orthorhombic B$_4$P$_3$N (space group Imm2, #44) (+1% biaxial strain in the (010) plane) was studied in DFT (LDA), where its volume equals 14.3 Å³ per atom. Within DFT-r2SCAN, orthorhombic MoCrB$_2$ (space group Amm2, #38) is found to have a lowest optical phonon at the zone centre (negative if imaginary) of 237.0 cm⁻¹.